Computed values

compound; space group; functional; net spin moment [μ_B/atom]
CaAs2O6; P-31m, trigonal; r2SCAN+rVV10; 0.0